Computed values

Al2SeS2 [Cc]; HLE16; hole effective mass (harmonic mean over directions) 1.686 m_0
Pt5Se9Te [P3m1], neutral Te interstitial, 45-atom cell, from the pure elements; MACE-MPA-0 (machine-learned potential) (remark: doubtful: it includes the strain energy of another functional's geometry); E_f 2.70 eV
CaLaS2 [P4/mmm], (110) surface, 8.6 Å film; DFT (PBEsol) (remark: doubtful); E_vac − E_F 2.21 eV
Sc2InN3(100) slab [Pmmn], film thickness 9.6 Å; r2SCAN+D3(BJ)+SOC; theoretical E_gap 0.43 eV
SnW2MoS8 [P-6m2], As substituting for S (site 2 of 4), 1 in 24; vdW-DF3-opt2 (remark: doubtful: it includes the strain energy of another functional's geometry); substitution energy 1.89 eV
BeP2 [C2/c], point defect Sc_Be (site 2 of 2), 1 in every 8 substituted; DFT-LDA (remark: doubtful: it includes the strain energy of another functional's geometry); substitution energy 0.84 eV
RuCuZn2(11-20) slab [R-3m], film thickness 13.4 Å; HSE06 hybrid DFT; theoretical E_gap 0.00 eV
Zr5Ge3 [P6_3/mcm], point defect Sn_Ge, 1 in every 12 substituted; DFT (PBEsol); mean density of states in a window of roughly ±0.4 eV centred on E_F 0.550 states/eV per atom
ordered YSn1.5Si0.5 [C222_1]; DFT (PBEsol); density ρ 6.127 g/cc; average nearest-neighbor distance ⟨d_NN⟩ 2.794 Å; lattice constant a 5.763 Å; b-axis length 18.20 Å; lattice constant c 5.810 Å; mean Si–neighbor distance (3 nearest neighbors) 2.671 Å
Pd6Al5 [Immm]; MEAM (force field); Hill shear modulus 37.18 GPa; Young's modulus (Voigt–Reuss–Hill average) 102.7 GPa; isotropic Poisson ratio (VRH) 0.381; polycrystalline longitudinal elastic wave velocity v_l 4.819 km s⁻¹; isotropic aggregate V_S 2.110 km s⁻¹; Debye characteristic temperature from elastic data 294.4 K
La2MnNiO6 [P21/c], (010) surface, 8.1 Å film; HSE06 hybrid DFT; net magnetic moment μ 0.50 μB/atom
MgCu2Zn10 [P-1], point defect Au_Cu (site 2 of 2), 1 in every 4 substituted; r2SCAN meta-GGA; average distance from the dopant site to its 10 nearest neighbors 2.656 Å; volume change per atom 2.403 %